Calculated properties

HSEsol gives the Pt_Co defect in tetragonal Co2Si2Zr [#139] (1-in-10 replacement) a density of states within about 0.4 eV of the Fermi level of 0.303 states/eV per atom.
HSE06 predicts that a (0001) film of CrCo3 (about 8 Å thick, with Ir for the outermost Co) has a calculated band gap of 0.00 eV.
MACE-MPA-0 (machine-learned potential) predicts that tetragonal AgAlO2 [#122] has an elastic constant C44 of 25.67 GPa, a Poisson's ratio (Hill average) of 0.392, a longitudinal speed of sound in a polycrystal of 4.951 km/s, a transverse speed of sound in a polycrystal of 2.085 km/s and an elastic Debye temperature of 297.1 K.
HSE06 gives Pd substituting for Pt (site 2 of 2) in NbPt3 [Pmmn] (1 in 24) a substitution energy of 0.27 eV.
r2SCAN predicts that Fe2Co3Ge [P-3m1] has a lattice constant a of 4.028 Å and a lattice constant c of 4.952 Å.
r2SCAN+rVV10 predicts that tetragonal FeGa4Rh5 [#123] has a volume of 13.4 Å³ per atom.
PBEsol predicts that tetragonal AgIn4La5 [#123] has a volume of 28.7 Å³ per atom.
HSE06 predicts that fergusonite O4TaY(110) [#15] (slab thickness = 4.7 Å) has an electron affinity of 1.57 eV.